DFT results

Crystal & Symmetry & Case & Functional & Remark & Result \\
\hline
a-InGaZnO (In:Ga:Zn = 1:1:4) & - & Zn atom (bonded to 4 O; 3.95 Å from the defect) at interstitial H (charge -1; as a hydroxyl; nearest metals Zn at 2.5 Å, Zn at 2.5 Å, Zn at 2.5 Å, Zn at 2.6 Å and Zn at 3.1 Å) & LAK on r2SCAN geometries & such values missed their lab check; a learned potential made the glass; metals trap two of the electrons, and in HSE06 such forms are almost never as stable as charge +1 & quadrupole coupling C_Q of ⁶⁷Zn 20.6 MHz \\
pristine W(110) & - & reaction AlMe3 → AlMe2* + Me* (AlMe3 = trimethylaluminium) at a full inhibitor layer of bis(dimethylamino)dimethylsilane (bound by SiMe2(NMe2)2 → SiC4H12N* + C2H6N*; 1.3 per nm²), 1.48 nm² cell & optB88-vdW//r2SCAN+rVV10 & not checked against measurements & reaction energy (from the separated reactants to the adsorbed products) -0.37 eV \\
isolated slab with 8 metal-atom layers built from bulk P21/c Hf₀.₅Zr₀.₅O₂ in the (110) orientation & - & Hf and Zr in alternate planes, at +3% biaxial strain, bare & r2SCAN on r2SCAN+rVV10 geometries & not checked against measurements & surface energy (mean of both faces, relative to the equally strained crystal) 1.5 J/m²; energy relative to the bulk monoclinic (P21/c) phase without strain 519.9 meV per cation; energy of the equally strained crystal that it was cut from relative to the bulk monoclinic (P21/c) phase without strain 52.1 meV per cation; magnitude of the difference between its faces' vacuum levels 0.01 eV \\
amorphous SiBCN (hydrogen content 8 at.%, cell composition Si₂₈B₂₄N₅₄C₈H₁₀) & - & one CO molecule & transition-state theory on r2SCAN on r2SCAN+rVV10 geometries & not checked against measurements; the glass is a bond-switching model; may hold only below about 10^4 Pa; for the intact gas, which may also react with the glass; may be too low, as a cell with no path isn't counted; uncertain by an order of magnitude or more; a real film may be far more permeable & log10 of the permeability in mol/(m s Pa) (dilute gas, 25 °C, median over 4 cells) -37.3 \\
gas-phase ion-pair formation e⁻ + Ni(CO)3(CNMe) → Ni(CO)3⁺ + CNMe⁻ (as loosely held pieces) + e⁻ & - & CNMe: methyl isocyanide & ωB97M-V//ωB97X-D3(BJ) & not checked against measurements; far from the other functionals; the double hybrid and the other functionals disagree & thermochemical threshold energy at 0 K 8.90 eV \\
a-InGaZnO (In:Ga:Zn = 3:1:1) & - & O atom (of a hydroxyl; neighbours Zn at 2.12 Å (which has 4 O), In at 2.20 Å (5 O), In at 2.27 Å (4 O); H at 0.985 Å; 0.99 Å from the defect) at interstitial H (charge -1; as a hydroxyl; nearest metals In at 2.5 Å, Zn at 2.7 Å, In at 2.7 Å, In at 2.8 Å and Zn at 3.1 Å) & LAK on r2SCAN geometries & such values missed their lab check; a learned potential made the glass; it may ionize in a larger cell; metals trap two of the electrons, and in HSE06 such forms are almost never as stable as charge +1 & quadrupole coupling C_Q of ¹⁷O -5.73 MHz; field-gradient asymmetry η 0.24 \\
SiBr₄ adsorbate on a hydroxylated α-Al₂O₃(0001) surface with a bridging OH coverage of 15.3 per nm² & - & coverage 0.73 per nm², intact & HSE06-D3//r2SCAN+rVV10 & not checked against measurements & adsorption energy (negative if bound) -0.70 eV \\
the reaction CH2C(C)CHC* → CH2CCHC* + C* on Ru(0001) & - & - & rev-vdW-DF2 & this method missed its lab check & activation barrier from the adsorbed reactant 1.48 eV \\
single gas-phase pair of neutral Al and V atoms & - & lowest electronic state found, head-on collision, by centre-of-mass energy & scalar-relativistic Hartree-Fock & not checked against measurements & distance of closest approach (at 1000 eV) 0.4307 Å; distance of closest approach (at 3000 eV) 0.279 Å \\
the reaction SiCl3N(C(CH3)(NCH3))(CH3)* → SiCl2N(C(CH3)(NCH3))(CH3)* + Cl* on Ni-terminated δ-Ni2Si(100) (axes b < a < c) & - & - & harmonic transition-state theory on RPBE//rev-vdW-DF2 & a lower, chelated state may have been missed; DFT didn't follow the whole path; the reactant is unbound in this method, so this means little & log10 of the forward rate constant in s⁻¹ (200 °C) 3.8; log10 of the forward rate constant in s⁻¹ (300 °C) 5.1; log10 of the forward rate constant in s⁻¹ (400 °C) 6.1 \\
aqueous oxidation of the Si-H bond of Si(NH2)3-H (a cluster model of hydrogen-rich nitride or polysilazane) by peracetic acid & - & 3 further explicit waters, etchant at 1 mol/L, multistep oxidation & r2SCAN-D4/SMD//B3LYP-D4 & this method missed its lab check; the change with temperature is unreliable; probably overstates the barrier, as another protonated group would leave first & log10 of the Eyring rate per bond in s⁻¹ (80 °C, 1 mol/L of etchant) 9.0 \\
formation of the C₂H₄⁺ fragment ion via e⁻ + Ir(C₂H₄) → Ir + C₂H₄⁺ + 2e⁻ in the gas phase & - & - & CCSD(T)//ωB97X-D3(BJ) & not checked against measurements; includes a large, rough spin-orbit shift & thermochemical threshold energy at 0 K 12.50 eV \\
Br adatom on Si-terminated tetragonal MoSi₂(112) & - & - & detailed balance with unit sticking on rev-vdW-DF2 & this method missed its lab check on binding energies & log10 of the desorption rate constant in s⁻¹ (200 °C) -20.3; log10 of the desorption rate constant in s⁻¹ (300 °C) -14.3; log10 of the desorption rate constant in s⁻¹ (400 °C) -10.2 \\
vacuum-separated HfO₂ (210) slab containing 8 cation planes and constructed from the antipolar orthorhombic structure (space group Pbca) & - & indexed on a 10.0 × 5.2 × 5.0 Å cell, bare & r2SCAN on r2SCAN+rVV10 geometries & not checked against measurements & surface energy (mean of both faces) 1.8 J/m²; energy relative to the bulk monoclinic (P21/c) phase 556.3 meV per cation; energy of the crystal that it was cut from relative to the bulk monoclinic (P21/c) phase 44.1 meV per cation; magnitude of the difference between its faces' vacuum levels 0.00 eV \\
Si–Si bond breaking by HF attack on Si(SiH₃)₂(OH)-SiH₃ in water (cluster model for Si) & - & 6 further explicit waters, etchant at 1 mol/L, associative path & LC-ωPBE-D3(BJ)/SMD//B3LYP-D4 & this method missed its lab check & Gibbs energy of the reactant complex relative to the separated reactants (25 °C) 23.5 kJ/mol; Gibbs energy of the first transition state relative to the separated reactants (Si-F forms, 25 °C) 65.8 kJ/mol; Gibbs energy of the first intermediate relative to the separated reactants (adduct, 25 °C) 59.9 kJ/mol; Gibbs energy of the second transition state relative to the separated reactants (Si-Si breaks, 25 °C) 114.9 kJ/mol; Gibbs energy of the second intermediate relative to the separated reactants (with the bond broken and a new group on the center, 25 °C) 104.7 kJ/mol; Gibbs energy of the product complex relative to the separated reactants (25 °C) -64.1 kJ/mol \\
the aqueous conversion of [WO3(C6H4O2)(H2O)]²⁻ (distorted octahedral, singlet, ligand bound by 2 phenolic O) to [WO3(C6H4O2)]²⁻ (trigonal bipyramidal, singlet, ligand bound by 2 phenolic O) & - & balanced by liquid water; ligand, in any protonation state: catecholate & PBE0-D3(BJ)/SMD//B3LYP-D4 with no outer waters & not checked against measurements & standard Gibbs energy change at 25 °C -13.8 kJ/mol \\
Ca₂Cu & Pnma & r2SCAN structure, axes b < a < c & r2SCAN + Boltzmann transport with a constant mean free path & this method missed its lab check; without dispersion, so weakly bound layers or chains may lie too far apart; the bands' parts of the mean Hall coefficient nearly cancel, so unequal scattering could change even its sign & ordinary weak-field Hall coefficient at 295 K (negative if electron-like) (field along a) -0.904 ×10⁻¹⁰ m³/C; ordinary weak-field Hall coefficient at 295 K (negative if electron-like) (field along b) 2.73 ×10⁻¹⁰ m³/C; ordinary weak-field Hall coefficient at 295 K (negative if electron-like) (field along c) 1.09 ×10⁻¹⁰ m³/C; ordinary weak-field Hall coefficient at 295 K (negative if electron-like) (averaged over directions) 0.972 ×10⁻¹⁰ m³/C \\
pristine Cu(111) & - & reaction [C5H4N]* + MoO2Cl2 → Cl* + [C5H4N]MoO2Cl* at a full inhibitor layer of pyridine (bound by pyridine → C5H4N* + ½ H2; 4.7 per nm²), 1.48 nm² cell & r2SCAN+rVV10 & not checked against measurements; from a constrained structure, not a true saddle; the adsorbed precursor is ionized, so this holds only at about one per cell & activation barrier (from the adsorbed state) 1.53 eV \\
Cu₂O(100) surface bearing 5.6 bridging OH groups per nm², representing the native oxide of copper & - & reaction AlMe2(OiPr) → AlMe(OiPr)* + Me* (AlMe2(OiPr) = isopropoxodimethylaluminium), 1.43 nm² cell & r2SCAN+rVV10 & - & Bader charge of the reacting Cu atom at the transition state 0.43 e; Bader charge of the reacting O atom at the transition state -1.45 e; Bader charge of the reacting Al atom at the transition state 2.49 e; Bader charge of the reacting C atom at the transition state -0.35 e \\
gas-phase dissociation MeOCH2CH2OMe → CH2OMe + CH2OMe & - & parent molecule: 1,2-dimethoxyethane & CCSD(T)//ωB97X-D3(BJ) & not checked against measurements & bond dissociation energy at 0 K 3.52 eV \\
SiC & F-43m & interstitial Na at the coherent twin boundary on (111), a rotation twin, charge +1 & r²SCAN & not checked against measurements & segregation energy (on the lowest site in the fault, negative if bound, from the side of the polar fault on which the guest's energy is lower) -1.281 eV \\
gas-phase dissociative ionization e⁻ + iPr-fmd → CH3CHNCHNCH(CH3)2⁺ + CH3 + 2 e⁻ & - & parent molecule: the neutral radical of the N,N'-diisopropylformamidinato ligand & r2SCAN-D4//ωB97X-D3(BJ) & not checked against measurements & thermochemical threshold energy at 0 K 9.19 eV \\
the hcp Ru(0001) / 7 atomic planes of Ta-terminated WC-type TaN(0001) / hcp Ru(0001) junction & - & listed from the bottom up, matched at 16:13:16 surface cells, strained by up to 1.4%, each crystal's close-packed rows turned from the last one's by 14° then 14° & RPBE & the same calculation in r2SCAN missed its lab check; an idealized interface & work of adhesion (between the TaN and the upper Ru) 4.82 J/m² \\
a-InGaZnO (In:Ga:Zn = 1:3:6) & - & Zn atom (bonded to 4 O; to 3 O without the defect; 2.63 Å from the defect) at interstitial H (charge -1; as a hydroxyl; nearest metals Zn at 2.5 Å, Zn at 2.6 Å, Zn at 2.7 Å, Ga at 2.8 Å and Ga at 2.8 Å) & r²SCAN & such values missed their lab check; a learned potential made the glass; metals trap two of the electrons, and in HSE06 such forms are almost never as stable as charge +1 & quadrupole coupling C_Q of ⁶⁷Zn 28.0 MHz; field-gradient asymmetry η 0.44 \\